First-principles data

Within PET-OMat-S (machine-learned potential), Mn3HgSe2Te2 in P3m1 (remark: not the ground state) is found to have a Hill-averaged shear modulus G_H of 12.07 GPa, a Hill-averaged Young's modulus of 32.68 GPa, a c11 of 55.13 GPa, a c12 of 31.65 GPa, a c13 of 26.30 GPa and a c33 of 57.89 GPa.
Within PBEsol, Cu6AlRh in P4/mmm is found to have a Hill-averaged shear modulus G_H of 58.86 GPa, a Hill-averaged Young's modulus of 158.6 GPa, a c11 of 228.9 GPa, a c12 of 124.7 GPa, a c13 of 162.6 GPa and a c33 of 197.0 GPa.
Ag3ZnAl6 in P-3m1 was studied in SevenNet-l3i5 (machine-learned potential) (remark: doubtful: the cell is unstable against strain in DFT), where its Hill-averaged shear modulus G_H equals 13.93 GPa, its Hill-averaged Young's modulus equals 39.51 GPa, its c11 equals 91.15 GPa, its c12 equals 72.72 GPa, its c13 equals 69.75 GPa and its c33 equals 132.7 GPa.
ordered Sn0.25Ge0.75Se2 in C2 was studied in PBEsol, where its Hill-averaged shear modulus G_H equals 9.81 GPa, its Hill-averaged Young's modulus equals 24.59 GPa, its highest Gamma-point phonon wavenumber of the calculated cell equals 290.1 cm⁻¹, its ΔE_mix vs. I-42d GeSe2 and I-42d SnSe2 equals 0.474 meV atom⁻¹, its VRH Poisson's ratio equals 0.253 and its isotropic aggregate V_P equals 2.484 km/s.